compound & space group & system & method & remark & result \\
\hline
zinc-blende ZnS & F-43m & Ti on Zn's site, in the growth that favours it most, with chemical potentials relative to the elements of -1.35 eV for Ti and 0 eV for Zn & r²SCAN with HSE06 band edges & not checked against measurements & formation energy at the VBM for charge state +2 -1.54 eV; formation energy at the VBM for charge state +1 -0.59 eV; formation energy at the VBM for charge state 0 1.35 eV; formation energy at the VBM for charge state -1 5.38 eV; formation energy with the Fermi level at midgap 1.09 eV \\
AlSb & F-43m & interstitial Ag, with the pure elements as reservoirs & hybrid DFT (HSE06) & a lower state may be missing; the guest may have taken a host atom's site; not checked against measurements & formation energy at the VBM for charge state -1 3.19 eV \\
gallium aluminum phosphide GaAl$_3$P$_4$ & P$\bar{4}$3m, no. 215 & Be substituting for Ga, alloy with ordered site occupancies, growth conditions best suited to forming the defect, μ_Be − μ_Be(elemental) = -0.23 eV, μ_Ga − μ_Ga(elemental) = -0.56 eV & r²SCAN with HSE06 band edges + a hydrogenic model with r²SCAN's band mass & not checked against measurements & formation energy at the VBM for charge state 0 1.35 eV \\
Bi$_3$SbTe$_6$ & R$\bar{3}$m, no. 166 & Au interstitial, ordered alloy, at μ_Au = 0 eV with the elemental reference set to zero & r²SCAN+rVV10 with HSE06 band edges & a lower state may be missing; not checked against measurements & formation energy at the VBM for charge state +1 0.51 eV; formation energy at the VBM for charge state -1 1.86 eV; formation energy with the Fermi level at midgap 0.86 eV \\
GaSb (gallium antimonide) & - & Mn interstitial, best-case growth conditions for incorporation, μ_Mn = -0.38 eV with the elemental standard state as zero & r²SCAN+rVV10 with HSE06 band edges & an unsure finite-size correction; a lower state may be missing; not checked against measurements & formation energy at the VBM for charge state +2 1.13 eV; formation energy at the VBM for charge state +1 1.58 eV; formation energy with the Fermi level at midgap 2.01 eV \\
C-type yttrium oxide & - & Ir substituting for Y, Wyckoff 8a site with 6 O neighbours, mean distance 2.28 Å, under the most favourable growth conditions, Δμ_Ir = 0 eV and Δμ_Y = -7.44 eV relative to the elemental phases & r²SCAN with HSE06 band edges & not checked against measurements & formation energy at the VBM for charge state -3 14.84 eV \\
CaF2 & Fm-3m & interstitial Ag, with the pure elements as reservoirs & hybrid DFT (HSE06) & a lower state may be missing; the guest may have taken a host atom's site; not checked against measurements & formation energy at the VBM for charge state -1 13.52 eV \\
Ge$_4$Se$_3$S & P$\bar{1}$, no. 2 & Ta substituting for Ge, ordered alloy, Wyckoff 2i, coordinated by 1 S and 2 Se at an average distance of 2.53 Å, most favourable growth limit, chemical potentials relative to the elemental phases of -2.44 eV (Ta) and 0 eV (Ge) & r²SCAN+rVV10 with HSE06 band edges & the defect may not keep this charge in a larger cell; not checked against measurements & formation energy at the VBM for charge state -3 7.02 eV \\
magnesium zinc selenide MgZn$_3$Se$_4$ & P$\bar{4}$3m, no. 215 & Ta substituting for Mg, alloy with ordered site occupancies, growth conditions best suited to forming the defect, μ_Ta − μ_Ta(elemental) = -0.07 eV, μ_Mg − μ_Mg(elemental) = -1.49 eV & r²SCAN with HSE06 band edges & not checked against measurements & formation energy at the VBM for charge state +2 -0.59 eV; formation energy at the VBM for charge state +1 0.51 eV; formation energy with the Fermi level at midgap 1.83 eV \\
gallium aluminum antimonide GaAlSb$_2$ & P$\bar{4}$m2, no. 115 & Ti interstitial, ordered alloy, at the chemical-potential limit that minimizes the defect formation energy, μ_Ti = -1.04 eV referenced to the element & r²SCAN+rVV10 with HSE06 band edges & a lower state may be missing; not checked against measurements & formation energy at the VBM for charge state +2 1.16 eV; formation energy at the VBM for charge state +1 1.34 eV; formation energy with the Fermi level at midgap 1.88 eV \\
rhombohedral Sb2Te3 & R-3m & interstitial Au, with chemical potentials relative to the elements of 0 eV for Au & r²SCAN+rVV10 with HSE06 band edges & an unsure finite-size correction; a lower state may be missing; not checked against measurements & formation energy at the VBM for charge state +1 0.83 eV; formation energy at the VBM for charge state -1 1.43 eV; formation energy with the Fermi level at midgap 1.04 eV \\
α-quartz silica & - & Cr interstitial, best-case growth conditions for incorporation, μ_Cr = 0 eV with the elemental standard state as zero & r²SCAN with HSE06 band edges & a lower state may be missing; the guest may have taken a host atom's site; not checked against measurements & formation energy at the VBM for charge state -2 18.49 eV \\
luzonite Ga$_3$AlAs$_4$ & - & Li substituting for Al, alloy with ordered site occupancies, growth conditions best suited to forming the defect, μ_Li − μ_Li(elemental) = -1.15 eV, μ_Al − μ_Al(elemental) = -1.23 eV & r²SCAN with HSE06 band edges & not checked against measurements & formation energy at the VBM for charge state -2 2.67 eV; formation energy with the Fermi level at midgap 1.00 eV \\
Mg3CdTe4 & P-43m & N on Te's site, an ordered alloy, in the growth that favours it most, with chemical potentials relative to the elements of -1.03 eV for N and -1.03 eV for Te & r²SCAN+rVV10 with HSE06 band edges + a polaron self-interaction correction & not checked against measurements & formation energy at the VBM for charge state 0 2.96 eV \\
indium aluminum nitride InAl$_7$N$_8$ & Cm, no. 8 & Pd substituting for Al, ordered alloy, Wyckoff position 2a, neighbors: 4 N, mean distance 1.91 Å, element-referenced chemical potentials Pd: -1.53 eV, Al: -3.06 eV & r²SCAN with HSE06 band edges & an unsure finite-size correction; not checked against measurements & formation energy at the VBM for charge state -3 15.44 eV \\
monoclinic zirconia & P2$_1$/c, no. 14 & Se substituting for O, Wyckoff position 4e, coordinated by 3 Zr and 1 O at 2.21 Å on average, Δμ$_i$ = 0 for all elements (elemental references) & hybrid DFT (HSE06) & not checked against measurements & formation energy at the VBM for charge state -2 16.69 eV \\
hafnon (hafnium silicate) & - & Bi substituting for Si, at the chemical-potential limit giving the lowest formation energy, Δμ(Bi) = -1.72 eV, Δμ(Si) = -7.1 eV (elemental references) & r²SCAN with HSE06 band edges & not converged with the cell's size; an unsure finite-size correction; not checked against measurements & formation energy at the VBM for charge state -4 26.96 eV \\
Ge (germanium) & - & Ru at a substitutional site, at the chemical-potential limit giving the lowest formation energy, Δμ(Ru) = -0.82 eV, Δμ(Ge) = 0 eV (elemental references) & r²SCAN with HSE06 band edges & an unsure finite-size correction; the defect may not keep this charge in a larger cell; not checked against measurements & formation energy at the VBM for charge state -3 5.08 eV \\
Ge$_4$SeS$_3$ & P$\bar{1}$, no. 2 & F interstitial, ordered alloy, at the chemical-potential limit that minimizes the defect formation energy, μ_F = -3.34 eV referenced to the element & r²SCAN+rVV10 with HSE06 band edges & a lower state may be missing; not checked against measurements & formation energy at the VBM for charge state +1 0.16 eV; formation energy at the VBM for charge state 0 1.24 eV; formation energy at the VBM for charge state -1 1.94 eV; formation energy with the Fermi level at midgap 0.96 eV \\
Al$_2$SbAs & P$\bar{4}$m2, no. 115 & Fe interstitial, ordered alloy, at the chemical-potential limit that minimizes the defect formation energy, μ_Fe = -0.1 eV referenced to the element & r²SCAN+rVV10 with HSE06 band edges & a lower state may be missing; the defect may not keep this charge in a larger cell; not checked against measurements & formation energy at the VBM for charge state -1 4.03 eV \\
LiNbO3-type lithium tantalate & - & Co interstitial, best-case growth conditions for incorporation, μ_Co = 0 eV with the elemental standard state as zero & r²SCAN with HSE06 band edges & a lower state may be missing; not checked against measurements & formation energy at the VBM for charge state +4 -9.21 eV; formation energy at the VBM for charge state +3 -7.95 eV; formation energy at the VBM for charge state +2 -5.04 eV; formation energy at the VBM for charge state +1 -1.56 eV; formation energy with the Fermi level at midgap 0.20 eV \\
HfZrO4 & P-1 & Sr on Zr's site, an ordered alloy, in the growth that favours it most, with chemical potentials relative to the elements of -5.72 eV for Sr and -9.04 eV for Zr & r²SCAN with HSE06 band edges + a polaron self-interaction correction & not checked against measurements & formation energy at the VBM for charge state -1 5.46 eV \\
2H-molybdenum diselenide & - & C interstitial, best-case growth conditions for incorporation, μ_C = 0 eV with the elemental standard state as zero & r²SCAN+rVV10 with HSE06 band edges & not converged with the cell's size; a lower state may be missing; not checked against measurements & formation energy at the VBM for charge state +1 3.55 eV \\
Aurivillius-phase strontium bismuth tantalate & Cmc2$_1$, no. 36 & La substituting for Bi, at the chemical-potential limit giving the lowest formation energy, Δμ(La) = -6.27 eV, Δμ(Bi) = 0 eV (elemental references) & r²SCAN with HSE06 band edges & not checked against measurements & formation energy at the VBM for charge state +4 -3.44 eV; formation energy at the VBM for charge state +3 -2.52 eV; formation energy at the VBM for charge state +2 -1.67 eV; formation energy at the VBM for charge state 0 0.12 eV; formation energy with the Fermi level at midgap 0.12 eV \\